S3Sb2, 2D sheet
functional: rVV10
valence band maximum below the vacuum level: 6.12 eV